Calculated properties

formula	space group	case	functional	remark	result
Ir(C2H4)2_ads on iridium (100)	-	-	rev-vdW-DF2	this method missed its lab check; a bond is so stretched that an adsorbate may be little more than its pieces	energy of formation from Ir(s), CH4(g) and H2(g) 2.18 eV
amorphous mixed oxide of indium, gallium and zinc in the atomic proportions 1:1:2	-	Zn atom (bonded to 4 O; 2.42 Å from the defect) at interstitial H (charge -1; as a hydroxyl; nearest metals Zn at 2.4 Å, In at 2.6 Å, In at 2.7 Å, Ga at 2.9 Å and Zn at 2.9 Å)	LAK on r2SCAN geometries	such values missed their lab check; a learned potential made the glass; it may ionize in a larger cell; metals trap two of the electrons, and in HSE06 such forms are almost never as stable as charge +1; includes a lasting rearrangement of the glass	nuclear quadrupole coupling constant C_Q of ⁶⁷Zn -16.6 MHz
the aqueous cleavage of the Si-H bond of SiH(OH)2-H by water	-	3 further explicit waters, in pure water, associative path	ωB97M-V/SMD//B3LYP-D4	this method missed its lab check; the change with temperature is unreliable	largest free energy barrier at 80 °C measured from the reactants or any preceding minimum 112.8 kJ mol⁻¹; decadic logarithm of the Eyring–Polanyi rate per bond in s⁻¹ at 80 °C in neat water -3.8; largest free energy barrier at 160 °C measured from the reactants or any preceding minimum 126.4 kJ mol⁻¹; decadic logarithm of the Eyring–Polanyi rate per bond in s⁻¹ at 160 °C in neat water -2.3
the aqueous cleavage of the B-N bond of B(NH2)2-NHB(NH2)2 (a cluster model of boron nitride) by acid hydrolysis with H3O⁺	-	3 further explicit waters, etchant at 1 mol/L, associative path	ωB97M-V/C-PCM//B3LYP-D4	this method missed its lab check; the change with temperature is unreliable; probably overstates the barrier, as another protonated group would leave first	log10 of the Eyring rate constant per bond (s⁻¹) at 80 °C and 1 M etchant 4.5; log10 of the Eyring rate constant per bond (s⁻¹) at 160 °C and 1 M etchant 5.9
gaseous RuHF(CO)3	-	-	ωB97X-D3(BJ)	-	dipole moment 2.55 D
gas-phase dissociative ionization e⁻ + YH(NMe2)2 → Y(NMe2)2 + H⁺ + 2 e⁻	-	-	B2GP-PLYP-D3(BJ)//ωB97X-D3(BJ)	not checked against measurements	0 K thermochemical limit for the reaction 16.54 eV
amorphous In-Zn oxide (In:Zn = 1:2)	-	Zn atom (with a share of the trapped electrons; neighbours O at 1.96, 1.99 and 2.00 Å; nearest metal Zn at 2.72 Å; 3.24 Å from the defect) at an O vacancy holding one H (charge -1; as H on metal; the missing O was bonded to 2 In and 2 Zn; nearest metals Zn at 1.9 Å, In at 2.1 Å, In at 2.3 Å, Zn at 2.7 Å and Zn at 3.2 Å)	LAK ΔSCF on r2SCAN geometries	not checked against measurements; a learned potential made the glass; it may ionize in a larger cell; metals trap two of the electrons, and in HSE06 such forms are almost never as stable as charge +1; without the cell's charged background, about 0.2 eV higher per unit of positive charge	Zn 2p BE shift vs. mean Zn BE of the defect-free film -0.58 eV
ordered Ga0.5Al0.5Sb	P-4m2	chlorine-for-antimony substitution, ordered alloy	DD-RSH-CAM	spin-orbit coupling matters here, and is left out; a charge may not be stable	acceptor ionization energy (0/-) 1.12 eV; (0/-) CTL below the CBM 0.04 eV
hexagonal La2O3	-	defect pair of a germanium-for-lanthanum substitution and an oxygen self-interstitial, charge +2, spin 1/2, about C1 symmetry, nucleus: O with 1 O at 1.32 Å and 3 La at 2.58 to 3.27 Å, part of the defect and with the most spin	r2SCAN on HSE06 geometries	in a test radical the isotropic part was over 25% off the all-electron value	isotropic hyperfine parameter a for ¹⁷O -68.2 MHz; ¹⁷O anisotropic hfi parameter (A∥ − a)/2 -89.2 MHz
Ti-for-N substitution at one site 2.1 Å below the TiN(100) surface	-	titanium relaxes away from the ideal site	rev-vdW-DF2	this method missed its lab check on pure metals; metastable, as a structure with a displaced host atom lies over 1 eV lower; reference state: run without spin, though it may be magnetic	seg. energy (ref. like site at depth 4.3 Å, negative favors this site) 0.32 eV
zinc-blende GaP	F-43m	Sn on P's site, charge 0, spin 1/2, about C1 symmetry, nucleus: P with 4 Ga at 2.35 to 2.37 Å, 3.84 Å from the atom with the most spin	HSE06	-	site spin magnetisation (Voronoi-cell integration) 0.040 electrons; site-projected net spin of s character (PAW sphere) 0.002 electrons; site-projected net spin of p character (PAW sphere) 0.024 electrons; d-projected spin magnetization within the atom's PAW sphere 0.001 electrons
the gas-phase dissociative electron attachment e⁻ + Nb(iPr)F4 → Nb(iPr)F3 + F⁻	-	-	ωB97M-V//ωB97X-D3(BJ)	not checked against measurements	0 K thermochemical limit for the reaction 2.01 eV